| Compound | Space group | System | experiment | Theory | Remark | Result |
|---|---|---|---|---|---|---|
| AlF3 | Fd-3m | temperature: 300, grain: 20 | AlF3 (phase not stated): thermal conductivity 0.31 W/(m K) (cross-plane, 0.194-0.544 um film on sapphire) | r²SCAN | - | r2SCAN-BTE phonon thermal conductivity at 300 K, maximised over all directions 14.01 W/m-K; isotopically pure average lattice thermal conductivity at 300 K (r2SCAN, BTE) 14.01 W/m-K; 4-phonon to total scattering rate ratio for heat-carrying modes (phonon BTE, r2SCAN, 300 K) 3.9 %; phonon mean free path at which the normalized cumulative κ_L reaches 0.5 (BTE with r2SCAN, T = 300 K) 48.1 nm; κ_L along a at 300 K (BTE, r2SCAN) 14.01 W/m-K; r2SCAN lattice thermal conductivity κ_L in the b direction at 300 K from the phonon Boltzmann equation 14.01 W/m-K |
| Ti2ONF2 | P4/mmm | - | - | r²SCAN | - | computed band-gap energy 0.0 eV |
| CsRb3(SeH)2I2 | R3m, no. 160 | - | - | r²SCAN+rVV10 | - | B_0 12 GPa |
| CuBeO2 | P42/mmc, no. 131 | temperature: 300, mass of: Be, mass: 27.0 | - | Boltzmann equation in the hybrid HSE06, with Be's mass set to 27 | - | mean relative phonon linewidth at 300 K (BTE, HSE06, one element's mass changed) 0.57 %; proportion of lattice thermal conductivity due to interband phonon tunnelling at 300 K (Boltzmann transport, HSE06, modified mass for one element) 0.58 %; Γ_4ph/Γ_total of heat-carrying modes (300 K, BTE, HSE06, modified mass for one element) 3.2 %; 50% heat accumulation mean free path Λ_50 at 300 K from the Boltzmann transport equation (HSE06, mass substitution on one element) 77.0 nm |
| MoRe3B4 | P3m1, no. 156 | - | - | time-dependent r²SCAN | - | main EELS peak energy (TDDFT) 27.1 eV |
| Mn11Ge9N20 | I-4, no. 82 | - | - | r²SCAN | - | shear elastic modulus 72 GPa; Young's modulus 189 GPa |
| SrMgZnN2 | P-3m1, no. 164 | - | - | r²SCAN with the gap of HSE06, with independent particles | - | film extinction coefficient at 193 nm 1.13; thin-film refractive index (n) at λ = 193 nm 2.21 |
| Ca3LaTa4C2N6 | R-3m, no. 166 | - | - | r²SCAN | - | average interband ε_2 from 800 to 2500 nm 12.1; mean absorption cross section per unit volume of a small sphere in water at wavelengths from 700 to 1350 nm 11.5 μm² per μm³; mean absorption cross section per unit volume of a small sphere in water at wavelengths from 400 to 700 nm 21.3 μm² per μm³ |
| γ-selenium dioxide | Pmc21, no. 26 | - | - | DD-r²SCANH with spin-orbit coupling | - | computed band-gap energy 6.1 eV |
| PbAs2O6 (0001) surface | P-31m, no. 162 | - | - | r²SCAN | may be polar | E_surf 1.8 J m-2 |
| NdTiTaO6 | C2, no. 5 | - | - | an optimally tuned hybrid (PBE-based) | 4f levels left out | computed difference between the minimum direct gap and the fundamental gap with the optimally tuned hybrid functional 0.18 eV; optimally tuned α_SR 23.3 %; spread of the Wannier function used for tuning 1.12 Å² |
| MgBeTeS | R3m, no. 160 | temperature: 300 | - | r²SCAN+rVV10 | - | r2SCAN-BTE phonon thermal conductivity at 300 K, maximised over all directions 31.65 W/m-K; isotopically pure average lattice thermal conductivity at 300 K (r2SCAN, BTE) 29.39 W/m-K; 4-phonon to total scattering rate ratio for heat-carrying modes (phonon BTE, r2SCAN, 300 K) 8.0 %; phonon mean free path at which the normalized cumulative κ_L reaches 0.5 (BTE with r2SCAN, T = 300 K) 113.5 nm; κ_L along a at 300 K (BTE, r2SCAN) 31.65 W/m-K; r2SCAN lattice thermal conductivity κ_L in the b direction at 300 K from the phonon Boltzmann equation 31.65 W/m-K |